Computed values

Q: What does r2SCAN+rVV10 give for FE Hf0.5Zr0.5O2(001) (Pca2_1) between (001)-oriented molybdenum plates with no voltage across them (8 cation planes thick, ordered alloy, bcc Mo strained to fit the film, abrupt single-domain model, polarization counted from cubic fluorite) (remark: this method missed its lab check; the electrode is strained by up to 5.6%; includes any change in the interface's bonding)?
A: The switching-induced shift of the electron injection barrier (P away from minus toward the electrode) is -0.42 eV and the effective charge-screening length l_eff is -0.031 Å.